{"compound": "BaMgIn3", "space_group": "I-4m2", "system": "+0.5% biaxial strain in the (001) plane", "method": "HSE06", "lowest optical phonon at the zone centre (negative if imaginary) [cm⁻¹]": 47.01}
{"compound": "SiF4", "space_group": "I-43m", "method": "PET-OMat-S+D3(BJ) (machine-learned potential)", "lowest optical phonon at the zone centre (negative if imaginary) [cm⁻¹]": 104.7}
{"compound": "ZrS3", "space_group": "P21/m", "system": "-1.5% uniaxial strain along [010]", "method": "rVV10", "lowest optical phonon at the zone centre (negative if imaginary) [cm⁻¹]": 76.78}
{"compound": "InYI4", "space_group": "C2/m", "method": "vdW-DF3-opt1", "lowest optical phonon at the zone centre (negative if imaginary) [cm⁻¹]": 30.21}